Simulation summary

ordered AlSb<sub>0.5</sub>As<sub>0.5</sub> (space group P-4m2, no. 115), ruthenium in an interstitial position (Ru<sub>i</sub>), ordered alloy; hybrid DFT (HSE06); nearest-neighbor Ru-Al distance (charge state +2): 2.68 Å; nearest-neighbor Ru-Al distance (charge state +1): 2.63 Å; nearest-neighbor Ru-Al distance (charge state 0): 2.62 Å